* Zn$_{2}$SnGeAs$_{4}$ (space group #82): DFT-r2SCAN r2SCAN high-frequency relative permittivity 13.77
* inverse trirutile Cr$_{2}$WO$_{6}$ (space group #136): r²SCAN+U net magnetization 0.00 μ_B/atom
* YZrNi$_{2}$ (space group #38): derived from r²SCAN, and from the RPA on the lowest face (on RPBE's orbitals, with r²SCAN's relaxation) Rice–Thomson ratio μb/γ (b = atomic spacing, γ = RPA surface energy) 5.0
* CoSc$_{2}$O$_{4}$ (space group #62): r²SCAN+U bulk elastic modulus 91 GPa
* Sr$_{3}$PdO$_{4}$ (space group #10): DFT-HSE06 theoretical energy gap 1.86 eV
* GeB$_{6}$ (space group #166): DFT-r2SCAN theoretical energy gap 0.00 eV
* Cu$_{2}$B$_{2}$O$_{5}$ (space group #2): DFT-HSE06 volume per atom 10.5 Å³/atom
* AgSbO$_{3}$ (space group #201): DFT-r2SCAN ΔE$_{f}$ -1.10 eV atom⁻¹
* Zn$_{2}$Mo$_{3}$O$_{8}$ (space group #186): r²SCAN+U shear modulus μ 75 GPa, modulus of elasticity 200 GPa
* K$_{2}$CuVTe$_{4}$ (space group #70), temperature: 300, carriers: electrons, doping: 19: strained cells' stresses (r²SCAN+rVV10) P-wave modulus (AMSET input) 29 GPa
* SrLaGaO4 (space group Cmcm): DFT-HSE06 theoretical energy gap 4.83 eV
* Ni3AuN (space group P63/mmc): DFT-r2SCAN ΔE$_{f}$ 0.06 eV atom⁻¹
* orthorhombic Ruddlesden–Popper La$_{4}$Ni$_{3}$O$_{10}$ (131) (space group #64): DFT-r2SCAN work function Φ 4.66 eV
* Zr$_{2}$CO (10$\bar{1}$4) (space group #166): DFT-r2SCAN (remark: on (10−14), with the saddle 0.20 eV below the gas) activation barrier E$_{a}$ for dissociative adsorption of NH$_{3}$(g) calculated with the r2SCAN functional 0.00 eV
* NaNbO$_{2}$ (space group #166): DFT-PBEsol ΔE$_{f}$ -2.12 eV atom⁻¹
* NiIrSn (11$\bar{2}$0) (space group #194): DFT-r2SCAN (remark: on (11−20), S nearest to Ni, H to Ir) E$_{a}$(H$_{2}$S* dissociation, r2SCAN) 0.05 eV, r2SCAN saddle-point energy for H$_{2}$S dissociation -0.51 eV